Computed values

compound & space group & system & functional & remark & result \\
\hline
trigonal ordered Hf₀.₈Ti₀.₂Se₂ & P3̄m1 & neutral Se vacancy (VSe) (site 1 of 5), relative to the pure elements, supercell of 45 atoms & r2SCAN+D3(BJ)-ATM & doubtful: it includes the strain energy of another functional's geometry & formation energy 4.07 eV \\
orthorhombic Ni₅In & Cmmm & - & HSE06 & - & theoretical bandgap energy 0.00 eV \\
triclinic Y₃MnAlPS₆ & P1 & pair in the close arrangement & PBEsol+DMFT & not the ground state & largest screened d-shell local moment in the paramagnetic phase 4.098 Bohr magnetons; largest instantaneous d-electron local moment 4.208 Bohr magnetons \\
Cr₂Rh₂C & - & (101̄1)-oriented slab, slab thickness of about 9 Å, indexed in the ordered cell, Cr atoms nearest the surface replaced with Mo & PBEsol & - & density of states within about 0.2 eV of the Fermi energy 0.995 states/eV per atom \\